crystal  system  method  remark  log₁₀ of the rate coefficient in cm³ molecule⁻¹ s⁻¹ at 100 °C in the high-pressure limit  log₁₀ of the rate coefficient in cm³ molecule⁻¹ s⁻¹ at 200 °C in the high-pressure limit  log₁₀ of the rate coefficient in cm³ molecule⁻¹ s⁻¹ at 300 °C in the high-pressure limit  log₁₀ of the rate coefficient in cm³ molecule⁻¹ s⁻¹ at 400 °C in the high-pressure limit
the gas-phase oxidative addition Ir(hfac)(CO) + CH3CH2I → Ir(C2H5)(hfac)I(CO)  hfac: hexafluoroacetylacetonate  transition-state theory with Eckart tunneling on PBE0-D3(BJ)//ωB97X-D3(BJ)  the same calculation in ωB97M-V missed its lab check on rates; overstated, as the saddle lies below the reactants; may be far slower at low pressure; backside and radical paths weren't searched  -9.7  -9.6  -9.7  -10.0